{"formula": "monoclinic zirconium(IV) oxide", "case": "Ge_Zr–Sc_Zr center, charge 0, spin 1/2, about C1 symmetry, nucleus: Zr with 7 O at 2.04 to 2.29 Å, 6.73 Å from the atom with the most spin", "xc": "DD-PBE0 on HSE06 geometries", "remark": "a lower, rearranged state exists; the isotropic part is numerically unsure by about 3 MHz; the isotropic part lacks core polarization", "⁹¹Zr isotropic hyperfine coupling constant [MHz]": -1.16}
{"formula": "HfZrO₄ (hafnium zirconate)", "sg": "Pc", "case": "Sc_Hf–Ta_Hf center, polar orthorhombic phase, Hf and Zr in alternate (001) planes, charge -1, spin 1/2, about C1 symmetry, nucleus: Zr with 7 O at 2.04 to 2.26 Å, 3.44 Å from the atom with the most spin", "xc": "hybrid DFT (HSE06)", "remark": "hardly checked against measurements for such a metal; the isotropic part is numerically unsure by about 3 MHz; the isotropic part lacks core polarization", "⁹¹Zr isotropic hyperfine coupling constant [MHz]": -8.85}